the reaction Rh(CH2CHCH)(CO)2* → Rh(CO)2* + CH2CHCH* on Rh(111) precovered with 9.9 O per nm², 1.01 nm² cell / optB88-vdW//rev-vdW-DF2 (remark: the same calculation in rev-vdW-DF2 missed its lab check on clean surfaces' barriers; the layer rearranges into a higher form than its reference, and a lower one may exist; the search may have missed a lower arrangement of the layer) / barrier height from the adsorbed reactant to the transition state 1.43 eV / reverse reaction barrier with respect to separately adsorbed products 1.56 eV
solid Co(C13H14) (C13H14 has SMILES c1c[cH-]c(CCCc2ccc[cH-]2)c1), molecular crystal, space group Pc, 2 formula units per primitive cell / r²SCAN+rVV10//rev-vdW-DF2 (remark: the same calculation in rev-vdW-DF2 missed its lab check on differences between like compounds) / magnitude of the static lattice energy (vibrations neglected) 110.0 kJ/mol / heat of sublimation at 298 K (approximated as static energy − 2RT) 105.0 kJ/mol